At the r2SCAN+D3(BJ)-ATM level, triclinic C6H11NO2 (P-1, No. 2) (+1% uniaxial strain along [010]) shows an E_strain of 0.050 meV/atom.
At the PBEsol+DMFT level, trigonal CsYMnCl6 (P-31m, No. 162) shows a largest paramagnetic-state d-shell local moment at long times of 4.880 Bohr magnetons and a largest unscreened (instantaneous) d-shell local moment of 4.892 Bohr magnetons.
According to DFT-PBEsol, Ag5HCl4 (I4/mmm) has a lowest zone-center optical phonon frequency (negative if imaginary) of -420.7 cm⁻¹.
At the SevenNet-0 (machine-learned potential) level, trigonal Ir5Ru7 (P3m1, No. 156) (remark: without LO-TO splitting) shows an ω_max(Γ) of 223 cm⁻¹.
According to hybrid DFT (HSE06), Ag2NiSn (P4/nmm) (remark: doubtful: it relaxed to a cell whose proportions differ from the given one's by over 8%; without LO-TO splitting) has an ω_max(Γ) of 197 cm⁻¹.
According to DFT-PBEsol, monoclinic Na2HgSiS3Se (Cm, No. 8) has a calculated electronic band gap of 1.05 eV.
According to hybrid DFT (HSE06), L12 U3Si has a formation enthalpy of -0.24 eV per atom. Experiment gives U3Si (I4/mcm) a formation enthalpy of -22 kcal/mol (298 K).
According to r2SCAN+SOC, tetragonal MgTa2O6 (P4_2/mnm, No. 136) (+3% uniaxial strain along [110]) has a hole eff. mass (directional harmonic avg.) of 2.196 m₀, an E_strain of 11.30 meV/atom and a uniaxial stress (tension positive) of 10.36 GPa.
According to rev-vdW-DF2, trigonal Ti3S4SeTe (P3m1, No. 156) has a formation enthalpy of -1.28 eV per atom.
At the DFT (r2SCAN) level, orthorhombic CdMn2SSe2 (Imm2, No. 44) (remark: not the ground state) shows a net magnetic moment μ of 1.67 Bohr magnetons per atom.
According to DFT-PBEsol, monoclinic CdZrSi2O7 (C2, No. 5) (-4.5% uniaxial strain along [100]) has a cell volume per atom of 12.2 Å^3/atom.
According to r2SCAN-L, cubic RbNaCu2H4 (F-43m, No. 216) has a cell volume per atom of 13.4 Å^3/atom.
At the WC level, rhombohedral Ag3Pd3Sn2 (R3m, No. 160) (+6.75% shear strain between [0001] and [1-100]) shows an electronic density of states near the Fermi level (within about 0.2 eV) of 0.337 states/eV per atom, an E_strain of 6.849 meV/atom and a τ of 1.897 GPa.
According to DFT-PBEsol, tetragonal Ti2Fe2Rh2GaAl (P-4m2, No. 115) (+2.25% shear strain between [100] and [001]) has a calculated electronic band gap of 0.00 eV.
At the MS2 level, orthorhombic Nb2Ni5Pd5 (Pmmm, No. 47) (remark: doubtful: it includes the strain energy of another functional's geometry) shows a formation enthalpy of -0.19 eV per atom.
At the DFT (LDA) level, monoclinic MnAu6Cd (C2/m, No. 12) (remark: doubtful: it includes the strain energy of another functional's geometry) shows a formation enthalpy of -0.02 eV per atom.
According to MACE-MPA-0 (machine-learned potential), cubic ZnSnBi2 (Fm-3m, No. 225) has an elastic stiffness c11 of 46.63 GPa, an elastic stiffness c12 of 53.94 GPa and an elastic stiffness c44 of -1.57 GPa.
According to DFT-PBEsol, orthorhombic HfNiSi3 (Cmmm, No. 65) has an electronic density of states near the Fermi level (within about 0.2 eV) of 0.190 states/eV per atom, a modulus of rigidity (Hill average) of 95.07 GPa, a VRH Young's modulus of 238.6 GPa, a Poisson's ratio (Voigt–Reuss–Hill average) of 0.255, a longitudinal wave speed c_L in a polycrystal of 6.276 km/s and a transverse wave speed c_T in a polycrystalline solid of 3.600 km/s.
According to DFT (r2SCAN), scheelite LuVO4 (+1% uniaxial strain along [110]) has an onset of the high-absorption region (α ≥ 10/μm) of 3.432 eV, a 589 nm reflectivity of 18.39 %, a refractive index at 589 nm of 2.501, an imaginary refractive index (589 nm) of 0.000, a refractive index at 193 nm of 2.132 and an imaginary refractive index (193 nm) of 1.276.
According to r2SCAN+SOC, HfZr2TiN4 (Fmmm) has an electronic density of states near the Fermi level (within about 0.4 eV) of 0.355 states/eV per atom.
According to DFT (LDA), trigonal SnBr2 (P-3m1, No. 164) (remark: doubtful: it includes the strain energy of another functional's geometry) has a formation enthalpy of -1.00 eV per atom. As measured, SnBr2 (Pnma) has a formation enthalpy of -63.6 kcal/mol (single crystal, 298 K).
At the DFT-PBEsol level, orthorhombic Co5Hg (Cmmm, No. 65) shows a K_0 of 198 GPa.
According to LDA (VWN), tetragonal BaCo2As2 (I4/mmm, No. 139) has an electronic density of states near the Fermi level (within about 0.2 eV) of 0.982 states/eV per atom.
At the SevenNet-l3i5 (machine-learned potential) level, Na2AlBO4 (I-4) shows a modulus of rigidity (Hill average) of 55.65 GPa, a VRH Young's modulus of 140.9 GPa, an elastic stiffness c11 of 210.8 GPa, an elastic stiffness c12 of 40.27 GPa, an elastic stiffness c13 of 79.18 GPa and an elastic stiffness c33 of 110.1 GPa.
At the HSE06+D3(BJ) level, orthorhombic CN6O (Pnma, No. 62) (+1.5% biaxial strain in the (001) plane) shows a calculated electronic band gap of 4.90 eV.
At the hybrid DFT (HSE06) level, orthorhombic LiAgInTaTe4 (P222, No. 16) shows a calculated electronic band gap of 0.00 eV.
At the PET-OMat-S (machine-learned potential) level, orthorhombic FePd2PtNi4 (Pmmm, No. 47) (on the lattice of FeCo2PtNi4) shows a modulus of rigidity (Hill average) of 114.2 GPa, a VRH Young's modulus of 303.1 GPa, a Poisson's ratio (Voigt–Reuss–Hill average) of 0.328, a longitudinal wave speed c_L in a polycrystal of 5.967 km/s, a transverse wave speed c_T in a polycrystalline solid of 3.021 km/s and a θ_D from elastic constants of 445.5 K.
At the DFT (r2SCAN) level, orthorhombic LaGd5IrSe2 (Amm2, No. 38) shows an electronic density of states near the Fermi level (within about 0.2 eV) of 0.745 states/eV per atom, a near-E_F spin polarization of 0.83 % and a largest atomic spin magnetic moment of 7.499 Bohr magnetons.
At the PET-OMat-S (machine-learned potential) level, Hf2S2SeTe (P21/m) (remark: doubtful: it relaxed to a cell whose proportions differ from the given one's by over 8%) shows a formation enthalpy of -1.34 eV per atom.
At the MS-B86bl level, orthorhombic TaPtSi (Pnma, No. 62) shows a formation enthalpy of -0.74 eV per atom.
At the DFT (r2SCAN) level, cubic LiTiIrSi (F-43m, No. 216) shows a hole eff. mass (directional harmonic avg.) of 0.812 m₀.
According to DFT-PBEsol, V3Fe4Ga (Pmmm) has a K_0 of 242 GPa.